Calculations on V on Ta's site in amorphous Ni50Ta50 (mean over sites) with RPBE on r2SCAN geometries (remark: the same calculation in r2SCAN missed its lab check; a learned potential made the glass; only 2 sites gave a value; sites were chosen for an easy hop of the host's atom) yield an activation energy of the vacancy hop relative to that of Ta itself (difference in barriers minus vacancy binding) of 0.41 eV.

Calculations on K_Ta in a-TaC (site average) with r²SCAN (remark: not checked against measurements; a learned potential made the glass; some hops differ from the host atom's; only 1 site gave a value; sites were chosen for an easy hop of the host's atom) yield an activation energy of the vacancy hop relative to that of Ta itself (difference in barriers minus vacancy binding) of -2.52 eV.

Calculations on Si_Ta in a-TaB₂ (site average) with PBEsol on r2SCAN geometries (remark: not checked against measurements; a learned potential made the glass; only 2 sites gave a value; sites were chosen for an easy hop of the host's atom) yield an activation energy of the vacancy hop relative to that of Ta itself (difference in barriers minus vacancy binding) of -1.96 eV.